Q: What does r²SCAN-D4//ωB97X-D3(BJ) give for the gas-phase dissociation OEt → C2H5 + O (parent molecule: ethoxyl radical) (remark: not checked against measurements; a structure keeps a stray imaginary mode)?
A: The ΔE_diss(0 K) is 3.98 eV.

Q: What does PBE0-D3(BJ)//ωB97X-D3(BJ) give for the gas-phase dissociation InMe2(CH2SiMe3) → InMe2 + CH2SiMe3 (remark: not checked against measurements)?
A: The ΔE_diss(0 K) is 2.66 eV.

Task: estimate the CCSD(T)//ωB97X-D3(BJ) result for the gas-phase dissociation MnMe(CO) → MnMe + CO (remark: not checked against measurements; spin-contaminated; a structure keeps a stray imaginary mode; a ground state's spin is unsure).
Answer: ΔE_diss(0 K) 0.54 eV

Task: estimate the ωB97M-V//ωB97X-D3(BJ) result for the gas-phase dissociation 1,3,5-C6H3F3 → C6H3F2 (SMILES Fc1c[c]cc(F)c1) + F (parent molecule: 1,3,5-trifluorobenzene) (remark: not checked against measurements).
Answer: ΔE_diss(0 K) 5.49 eV

Task: estimate the B2GP-PLYP-D3(BJ)//ωB97X-D3(BJ) result for the gas-phase dissociation TaF5(NCMe) → TaF4(NCMe) + F (NCMe: acetonitrile) (remark: not checked against measurements).
Answer: ΔE_diss(0 K) 6.28 eV

Q: What does CCSD(T)//ωB97X-D3(BJ) give for the vapor-phase elimination of atomic Br from CaBr2 to give CaBr (remark: not checked against measurements)?
A: The ΔE_diss(0 K) is 4.38 eV.

Q: What does r²SCAN-D4//ωB97X-D3(BJ) give for the gas-phase dissociation GeMe3(O2CH) → GeMe2(O2CH) + CH3 (remark: not checked against measurements)?
A: The ΔE_diss(0 K) is 3.21 eV.

Task: estimate the r²SCAN-D4//ωB97X-D3(BJ) result for gas-phase RuF(CO)2 fragmentation yielding RuF(CO) and CO (remark: not checked against measurements).
Answer: ΔE_diss(0 K) 2.64 eV